r2SCAN predicts that an oxygen–hafnium divacancy in ordered Hf$_{0.5}$Zr$_{0.5}$O$_2$ (Pc) (an ordered alloy) (remark: v_Hf–v_O(-4) may not be converged; v_Hf–v_O(-6) may not be converged) has a transition level (6−/4−) above E$_v$ of 4.70 eV.